Calculated properties

- gas-phase dissociative electron attachment e⁻ + SiH2(NMe2) → SiH2 + NMe2⁻: PBE0-D3(BJ)//ωB97X-D3(BJ) (remark: not checked against measurements) 0 K thermochemical threshold energy 2.67 eV